Simulation summary

- (001)-oriented anatase TiO2 after surface hydroxylation (4.7 × 10¹⁴ terminal OH groups/cm²), Si atom (in Cl5Si2; bonded to 2 Cl and Si, and to O of the surface) of the adsorbed product of the step O-H* + Si2Cl6 → O-Si(SiCl3)Cl2* + HCl (SiCl3 = trichlorosilyl), coverage 0.78 per nm²: r2SCAN+rVV10 (remark: the real surface's full reconstruction is left out; the product may have lower forms) shortest Si–Cl bond length 2.03 Å, longest Si–Cl bond length 2.04 Å, internuclear distance of the silicon-silicon bond 2.35 Å, Si(adsorbate)-O(surface) bond distance 1.62 Å, height h above the top non-H atom of the adsorbate-free slab 1.7 Å
- zinc-blende AlAs, vacancy–H complex (Vac_{As}–H_{i}), charge -2, atom: As with 4 Al at 2.44 to 2.91 Å, 2.2 Å from the defect: r²SCAN As Bader charge q (ground state) -1.86 e, Bader charge difference Δq of As (defective minus pristine crystal) 0.13 e